DFT results

H-covered Au(100) at a coverage of 3.0 H atoms/nm², starting from the clean surface (1.34 nm² cell) was studied in rev-vdW-DF2//r2SCAN+rVV10 (remark: r2SCAN+rVV10 missed its lab check on level shifts), where its work function (WF) equals 5.31 eV and its work function shift with respect to the unmodified surface equals 0.01 eV.
the reaction Al(Me-amd)Cl* → Al(Me-amd)* + Cl* on Al-terminated NiAl(100) (Me-amd: N,N'-dimethylacetamidinate) was studied in optB88-vdW//rev-vdW-DF2 (remark: the same calculation in rev-vdW-DF2 missed its lab check), where its forward activation barrier from the adsorbed reactant equals 0.87 eV.
Within r2SCAN+rVV10//rev-vdW-DF2, the reaction MoO2(acac)2* → MoO2(acac)* + acac* on Mo(321) precovered with 16.2 B per nm² (1.67 nm² cell, acac: acetylacetonate) (remark: the same calculation in rev-vdW-DF2 missed its lab check on clean surfaces' barriers; the barrier may be too high, as the path starts above the reactants' lowest state) is found to have a forward activation barrier from the adsorbed reactant of 1.92 eV and an ETS relative to the gas-phase reactant of -2.92 eV.
Within r2SCAN-D4//ωB97X-D3(BJ), the reactant complex of the gas-phase ligand exchange Pt(acac)2 + BCl3 → Pt(acac)Cl + BCl2OC(CH3)(CHC(CH3)(O)) (singlet; acac: acetylacetonate) (remark: not checked against measurements) is found to have a relative enthalpy at 298 K (vs. separated reactants) of -4.4 kJ mol⁻¹.
the reaction Ru(CH2CHCHCH2)(PhEt)* + O* → Ru(CH2CHCHCH2)* + cyclo[C(CH2CH3)(O)CHCHCHCHCH]* on Ru(0001) (PhEt: ethylbenzene) was studied in rev-vdW-DF2 (remark: this method missed its lab check; a bond is so stretched that an adsorbate may be little more than its pieces; the saddle is only one stage's, and another may be higher; a lower path, on which other bonds change too, may exist; the barrier may be far too high, as the path may not begin at the reactant's lowest pose; the path may not begin at the reactant's pose; DFT didn't follow the whole path), where its ETS − EIS, with the reactants adsorbed separately as the initial state equals 2.00 eV.
Within LAK + Landauer transport, O at the Σ3 (111)[1-10] symmetric tilt grain boundary (coherent twin) in fcc Ir (substituting for Ir, 3.12 solute atoms per nm²) (remark: the same calculation in r2SCAN missed its lab check on pure metals' clean boundaries; may not be converged) is found to have an excess specific resistance relative to the clean boundary of 0.307 fΩ m², a Sharvin-corrected specific resistance of 0.406 fΩ m², a 1 − T̄ (T̄ = mean electron transmission probability) of 43.0 % and an area-normalized Landauer conductance of 1.058 ×10¹⁵ S/m².
The band of the scissor of GeH2 bonded to C and Si (mixed with the rock of CH3 bonded to Ge; one mode per cell) at the reacting site after the step GeH3CH3(g) → GeH2CH3* + H* (at the two atoms of one dimer (bare Si and bare Si)) on clean 2×1-reconstructed Si(001) surface (2.4 nm² cell) was studied in r2SCAN+rVV10 (remark: not checked against measurements; the product may have lower forms), where its out-of-plane IR intensity per cell equals 0.5 km/mol.
Within r2SCAN on HSE06 geometries, Pt(Al) in alpha-Al2O3 (R-3c, No. 167) (charge 0, spin 1/2, about C1 symmetry, nucleus: Pt with 6 O at 2.00 to 2.19 Å, part of the defect and with the most spin) is found to have an integrated spin magnetization in the atom's Voronoi volume of 0.608 electrons.
Within RPBE//rev-vdW-DF2, the dissociation of adsorbed SiH4 into adsorbed SiH3 and H on W-covered, Si-terminated tetragonal WSi2(112) (18.5 W nm⁻²) (1.24 nm² cell) (remark: an adsorbed state may be short-lived; the surface itself rearranges; the layer rearranges into a higher form than its reference, and a lower one may exist; the layer is metastable; only an estimate, as no saddle converged) is found to have a reverse barrier height, Eb,rev, from products at infinite separation on the surface of 1.49 eV.
Within rev-vdW-DF2, an ordered monolayer of the thiol C11H24OS (R-SH → RS* + ½ H2, R = 11-hydroxyundecyl) on unmodified rhodium (111) (4.02 molecules per nm², 1 per cell) (remark: this kind of calculation missed its lab check) is found to have a monolayer height, measured from the uncoated surface's highest atom to the molecules' highest atom with H omitted of 12.2 Å.
Within TASK on r2SCAN geometries, Nb-doped ZnO (P63mc, 1.39% of Zn sites substituted, 5.9×10²⁰ cm⁻³) (periodic array of neutral dopants, at the undoped r2SCAN lattice, site symmetry m, no spin-orbit coupling) (remark: not checked against measurements; another form is close in energy, and other methods may prefer it) is found to have a centroid of the third-lowest spin-majority Nb d resonance in the CB relative to E_VBM of 4.97 eV, a bottom of the third-lowest majority-spin Nb d level in the conduction band (above the valence band edge) of 4.68 eV, a top of the third-lowest majority-spin Nb d level in the conduction band (above the valence band edge) of 5.18 eV, a filling of the third-lowest majority-spin Nb d level in the conduction band of 0.0 % and a share on Nb of the third-lowest majority-spin Nb d level in the conduction band of 51 %.
An O atom (bonded to 1 In, 1 Ga and 2 Zn; to 1 In, 1 Ga and 1 Zn without the defect; 3.99 Å from the defect) at interstitial H (charge -1; as a hydroxyl; nearest metals Zn at 2.3 Å, Ga at 2.5 Å, In at 2.7 Å, In at 3.0 Å and Ga at 3.1 Å) in amorphous In-Ga-Zn oxide (In:Ga:Zn = 2:3:1) was studied in DFT-r2SCAN (remark: not checked against measurements; a learned potential made the glass; it may ionize in a larger cell; metals trap two of the electrons, and in HSE06 such forms are almost never as stable as charge +1; includes a lasting rearrangement of the glass; without the cell's charged background, about 0.2 eV higher per unit of positive charge; with the core hole its sign may differ), where its initial-state chemical shift of the O 1s binding energy from its mean in the defect-free film equals 0.16 eV and its initial-state contribution to the O 1s binding energy shift, referenced to the same atom with no defect present equals 0.13 eV.
An O atom (bonded to 1 In and 2 Ga; 3.66 Å from the defect) at interstitial H (charge -1; as H on metal; nearest metals Ga at 1.7 Å, In at 1.9 Å, Ga at 2.9 Å, Ga at 3.0 Å and In at 3.5 Å) in amorphous InGaO_x (In/Ga = 1/1) was studied in HSE06 on r2SCAN geometries (remark: such values missed their lab check; a learned potential made the glass; usually not the lowest form at this charge), where its ¹⁷O quadrupolar coupling constant C_Q equals 5.29 MHz.
the reaction CH3C(C)NCCHN* → CH3C(C)NC* + HCN* on Al/Co-terminated CoAl(110) precovered with 3.3 AlCl per nm² (0.91 nm² cell) was studied in optB88-vdW//rev-vdW-DF2 (remark: not checked against measurements), where its ΔE of reaction with adsorbates at infinite separation equals -0.71 eV.
Within DFT-r2SCAN, an O atom (bonded to 3 In and 1 Zn; 3.63 Å from the defect) at an O vacancy (charge 0; the missing O was bonded to 3 In and 1 Zn; nearest metals In at 1.7 Å, In at 2.2 Å, Zn at 2.3 Å, In at 2.7 Å and Zn at 3.4 Å) in amorphous In-Zn oxide (In:Zn = 2:1) (remark: such values missed their lab check; a learned potential made the glass; it may ionize in a larger cell) is found to have a ¹⁷O quadrupolar coupling constant C_Q of 3.72 MHz and an electric field gradient asymmetry parameter of 0.86.
Within PBEsol on HSE06 geometries, a nearest-neighbor La(Hf)–La(Hf) pair in tetragonal HfSiO4 (I41/amd, No. 141) (charge 0, spin 1, about C1 symmetry, nucleus: O with 1 Si at 1.61 Å and 2 La at 2.35 to 2.39 Å, 5.57 Å from the atom with the most spin) (remark: the defect's images may have set the spin's place) is found to have a ¹⁷O Fermi contact term of -4.80 MHz, an anisotropic part b of the ¹⁷O hyperfine interaction (A∥ = a_iso + 2b) of -16.9 MHz, a ¹⁷O quadrupolar coupling constant CQ of -3.19 MHz and an integrated spin magnetization in the atom's Voronoi volume of 0.219 electrons.
Within DD-PBE0 on HSE06 geometries, Os(Si) in β-Si3N4 (charge +1, spin 1/2, about Cs symmetry) is found to have a N↑ − N↓ summed over all N atoms of 0.39 electrons, a N↑ − N↓ summed over all Os atoms of 0.57 electrons and a N↑ − N↓ summed over all Si atoms of 0.04 electrons.
Mo substituting for Co at the coincidence interface of Si-terminated CoSi2(111) with two sheets of graphene (one solute atom per 1.10 nm², matched at 3:7 surface cells, rotated by 10.9°, graphene strained by 0.1% and 0.1%) was studied in r2SCAN+rVV10 (remark: not checked against measurements; an idealized interface, with no sites tried inside the graphene; a lower, rearranged form isn't counted), where its free-surface segregation energy from its most stable form, off the lattice sites beside an empty Co site, in bulk CoSi2 (negative if bound) (solute on the CoSi2 fracture surface) equals -0.70 eV.
Within rev-vdW-DF2, the band of the O-H stretch of OH bonded to Hf (one mode per cell) at the reacting site before the step O-H* + SiCl4 → O-SiCl3* + HCl on hydroxylated (-111)-oriented monoclinic HfO2 surface with 2.3 × 10¹⁴ terminal and 2.3 × 10¹⁴ bridging OH per cm² (1.3 nm² cell) is found to have a mean length of the bonds involved in the stretch of 0.972 Å.
An O atom (neighbours Ga at 1.83 Å (which has 4 O), Ga at 1.90 Å (5 O), In at 2.11 Å (6 O)) in amorphous InGaO_x (In/Ga = 1/5) (defect-free, quenched sample 5, 1 eV broadening, energy scale calibrated to ZnO's measured peak) was studied in r2SCAN with half a core hole (remark: such values missed their lab check; a learned potential made the glass), where its oxygen K-edge photoabsorption onset (defined by σ reaching 0.25 Mb) equals 532.47 eV, its normalized first moment of the O K-edge XAS spectrum over 528–548 eV equals 539.42 eV, its O K-edge XANES peak energy (peak 1 of 3) equals 533.9 eV, its energy of the 2nd of 3 peaks in the O K-edge XANES equals 540.2 eV and its O K-edge absorption peak energy (3rd of 3 peaks) equals 544.9 eV.
Within DFT-r2SCAN, interstitial W in amorphous SiO2 (charge +3, Fermi level at mid-gap, mean over cells' lowest sites) (remark: not checked against measurements; a learned potential made the glass) is found to have a heat of solution relative to bulk W of 9.29 eV and a solution energy relative to an isolated W atom of 1.37 eV.
Within DFT-PBEsol, C diffusion along the coincidence interface of Cu(111) with Mo(110) (matched at 10:8 surface cells, rotated by 5.3°, Mo strained by 0.3% and -1.7%) (remark: the same calculation in r2SCAN missed its lab check; an idealized interface) is found to have an excess energy of C on a substitutional site over the most favorable C configuration there of 1.01 eV and a relative energy of interstitial C, referenced to the most stable C state there of 0.00 eV.
An O atom (bonded to 3 In and 1 Ga; 3.69 Å from the defect) at an O vacancy with one H 4.0 Å away (charge +1; as H on metal; the missing O was bonded to 1 In and 2 Zn; the metals nearest to the vacant site are Zn at 1.8 Å, In at 2.2 Å, Zn at 2.3 Å, In at 2.8 Å and Ga at 3.1 Å) in amorphous InGaZnO4 (cooled at 270 K/ps) was studied in DFT-r2SCAN (remark: not checked against measurements; a learned potential made the glass; includes a lasting rearrangement of the glass; without the cell's charged background, about 0.2 eV higher per unit of positive charge; with the core hole its sign may differ), where its initial-state chemical shift of the O 1s binding energy from its mean in the defect-free film equals -0.13 eV and its initial-state contribution to the O 1s binding energy shift, referenced to the same atom with no defect present equals 0.17 eV.
Sn on Zr's site in monoclinic ZrO2 (P21/c) (net spin 1 μB at charge -1 and 0 μB at charge -2) was studied in DFT-HSE06 (remark: one charge is never the lowest (negative U)), where its ΔQ (-1/-2) equals 1.97 amu^½ Å and its largest atomic displacement between the -1 and -2 charge states equals 0.19 Å.
HF2⁻-induced splitting of GaCl2(H2O)-OGa(OH)2(H2O) (Ga2O3 model cluster) at its Ga–O bond under aqueous conditions (3 further explicit waters, etchant at 1 mol/L, a path on which the metal first binds the new group) was studied in ωB97M-V/SMD//B3LYP-D4 (remark: this method missed its lab check; includes the metal's uptake of water; the metal may hold too few waters; forms with a further bridge, which can be much lower, were left out), where its ΔG of the product complex vs. separated reactants (25 °C) equals -13.7 kJ mol⁻¹.
Within LAK on r2SCAN geometries, diamond (space group Fd-3m) doped with 1.56 at.% substitutional aluminum on carbon sites (2.8×10²¹ atoms/cm³) (periodic array of neutral dopants, at the undoped r2SCAN lattice, no spin-orbit coupling) (remark: not checked against measurements) is found to have a calculated EC − EV of the undoped host of 4.748 eV.
Within HSE06 on r2SCAN geometries, an O atom (bonded to 3 In and 1 Zn; 2.81 Å from the defect) at an O vacancy with one H 2.8 Å away (charge -1; as H on metal; the missing O was bonded to 1 In, 1 Ga and 2 Zn; the metals nearest to the vacant site are Ga at 1.5 Å, In at 1.8 Å, Zn at 2.7 Å, Zn at 2.9 Å and Zn at 3.0 Å) in a-InGaZnO (In:Ga:Zn = 3:1:2) (remark: such values missed their lab check; a learned potential made the glass; it may ionize in a larger cell; metals trap two of the electrons, and in HSE06 such forms are almost never as stable as charge +1) is found to have a ¹⁷O quadrupolar coupling constant C_Q of -2.01 MHz.
Within r2SCAN+rVV10, an O vacancy near the interface between amorphous HfO2 and monolayer MoS2, HfO2 on top (3.0 Å into the amorphous HfO2 from interface 2, at a site bonded to 4 Hf, Fermi level at the VBM of monolayer MoS2, against O2 molecules) (remark: one site in one model; a lower electronic state wasn't relaxed; not checked against measurements) is found to have a defect formation energy in charge state 0 of 6.57 eV.
Within PBEsol ΔSCF on r2SCAN geometries, a nearest-neighbor V(O)–Al(La) pair in A-type La2O3 (charge +2, on the O site with 6 La at 2.73 Å and the O site with 4 La at 2.37 to 2.45 Å, atom: Al with 4 O at 1.80 to 1.82 Å, part of the defect) (remark: such values missed their lab check, which had only other elements) is found to have an Al 2p binding energy minus that of aluminum substituting for lanthanum in charge state 0 of 0.09 eV.
Within r2SCAN-D4/SMD//B3LYP-D4, silicon oxidation by aqueous H2SO5 in the cluster approximation (Si-Si bond of SiH2(OH)-SiH3) (3 further explicit waters, etchant at 1 mol/L, its parts already together, multistep oxidation) (remark: this method missed its lab check) is found to have a reactant-complex free energy at 25 °C, referenced to the free reactants of 13.3 kJ mol⁻¹, a relative Gibbs energy of TS1 (Si-O bond forming and H transfer, 25 °C, separated reactants taken as zero) of 53.4 kJ mol⁻¹, a Gibbs free energy of the intermediate (adduct) relative to the separated reactants at 25 °C of 44.5 kJ mol⁻¹, a Gibbs free energy of TS2 (Si–O bond formation, Si–Si and O–O bond cleavage, 2 H transfers) relative to the separated reactants at 25 °C of 46.5 kJ mol⁻¹ and a ΔG of the product complex vs. separated reactants (25 °C) of -509.3 kJ mol⁻¹.
Within BEEF-vdW on rev-vdW-DF2 geometries, an ordered monolayer of the sulfonic acid C6H6O3S (R-SO3H → RSO3* + H*, R = phenyl, H* on a surface anion) on bare GeO2(110) in the rutile structure (remark: this kind of calculation missed its lab check; sensitive to the slab's thickness; at one density or more, not every molecule is bonded to the surface; at one density or more, protons moved, so the layer isn't quite the equation's product) is found to have a packing density with the lowest energy per molecule among 2.8, 3.74 and 4.2 of 2.80 molecules/nm².
Within DFT-HSE06, a nearest-neighbor Si(C)–F(C) pair in 4H-SiC (P63mc, No. 186) (4H polytype, charge 0, spin 1/2, on the quasi-cubic site of C and the quasi-cubic site of C, about C1 symmetry, nucleus: Si with 2 C at 1.88 to 1.91 Å and 2 Si at 2.21 to 2.45 Å, 3.21 Å from the atom with the most spin) is found to have an integrated spin magnetization in the atom's Voronoi volume of 0.063 electrons, a s contribution to the site's PAW-sphere spin magnetisation of 0.007 electrons, a PAW-sphere p spin population of the atom of 0.003 electrons and a d contribution to the site's PAW-sphere spin magnetisation of 0.014 electrons.